Computed values

reactant adduct in the vapor-phase protolysis step HfFI3 + HF → HfF2I2 + HI, spin singlet / ωB97X-D3(BJ) / Hf-I bond length (bond that breaks during the reaction): 2.72 Å / Hf-I Mayer bond order (bond broken by the reaction): 0.97 / H-F bond length (bond that breaks during the reaction): 0.95 Å / H-F Mayer bond order (bond broken by the reaction): 0.87 / r_Hf–F (bond formed during the reaction): 2.45 Å / Hf-F MBO (bond formed on reaction): 0.23